DFT (PBEsol) gives the tetragonal (P42/nmc) phase of ZrO2 doped with Er on 6.25% of cation sites, with 1.56% of the O sites vacant for charge compensation (clamped to the polar phase's (111) plane at -2% biaxial strain, in its own lowest orientation, one quasi-random Zr30Er2O63 cell) (remark: the same calculation in r2SCAN+rVV10 missed its lab check) an energy above the polar Pca2_1 film of -17.1 meV per formula unit. HSE06 on r2SCAN+rVV10 geometries predicts that orthorhombic antipolar ZrO2 (space group No. 61, Pbca) containing lanthanum on 6.25% of its cation sites and charge-balancing oxygen vacancies on 1.56% of its O sites (clamped to the polar phase's (111) plane at -3% biaxial strain, in its own lowest orientation, one quasi-random Zr30La2O63 cell) (remark: not checked against measurements) has an energy above the polar Pca2_1 film of 10.8 meV per formula unit. r2SCAN+rVV10 gives the tetragonal (P42/nmc) phase of Hf0.5Zr0.5O2 doped with Ga on 12.5% of cation sites, with 3.12% of the O sites vacant for charge compensation (clamped to the polar phase's (111) plane at 0% biaxial strain, in its own lowest orientation, one quasi-random Hf14Zr14Ga4O62 cell) (remark: this method missed its lab check; the tetragonal cell is distorted, and is tetragonal only on average) an energy above the polar Pca2_1 film of -28.9 meV per formula unit. r2SCAN+rVV10 predicts that Hf0.5Zr0.5O2 with the monoclinic P21/c structure, Al acceptors on 12.5% of the cation sublattice, O-site vacancies (3.12%) providing charge compensation (clamped to the polar phase's (111) plane at 0% biaxial strain, in its own lowest orientation, one quasi-random Hf14Zr14Al4O62 cell) (remark: not checked against measurements; the polar phase is strongly distorted; a more distorted form of the stress-free polar phase is lower; the monoclinic phase is strongly distorted) has an energy above the polar Pca2_1 film of 2.4 meV per formula unit.